Calculated properties

Q: What does PBEsol give for layered RhLiO2?
A: The softest optical mode frequency at q = 0 (negative if unstable) is 146.0 cm^-1.